Q: What does r2SCAN give for SrCu₂O₃ (strontium copper oxide) [Cmmm, No. 65]?
A: The magnetic moment per atom is 0.00 μ_B/atom.

Q: What does r2SCAN give for LaAg₂ intermetallic [P6/mmm, No. 191] (remark: metallic, and in good metals electrons carry most of the heat)?
A: The K/G is 3.68, the P-wave velocity VP is 3.19 km s⁻¹, the transverse speed of sound is 1.42 km s⁻¹, the mean sound velocity vm is 1.61 km s⁻¹, the Debye temperature TD is 164 K and the minimum phonon thermal conductivity is 0.40 W/mK.